| compound | case | theory | remark | indium-115 quadrupolar coupling C_Q [MHz] | asymmetry parameter η of the electric field gradient tensor |
|---|---|---|---|---|---|
| amorphous InGaZnO4 of low density (4.75 g/cm³) | In atom (neighbours O at 2.05, 2.12, 2.14 and 2.26 Å; H at 1.85 Å; nearest metal Zn at 3.09 Å; 1.85 Å from the defect) at an O vacancy holding one H (charge -1; as H on metal; the missing O was bonded to 2 In and 1 Ga; nearest metals Ga at 1.9 Å, In at 2.0 Å, In at 2.2 Å, Zn at 3.3 Å and Zn at 3.4 Å) | DFT-r2SCAN | such values missed their lab check, which had only other elements; a learned potential made the glass; the structure isn't a minimum in HSE06; metals trap two of the electrons, and in HSE06 such forms are almost never as stable as charge +1 | 136 | 0.41 |